Compound, Theory, Remark, Dens. [g/cm³], Modulus of elasticity in tension [GPa], Cation coordination number (mean), Mean bond length ⟨d⟩ [Å], Formation energy per atom [eV per atom]
melt-quenched amorphous Al0.76Zr0.19Ti0.05Ox, r2SCAN+rVV10, a learned potential made the glass, 3.765, 153, 5.01, 1.895, -3.32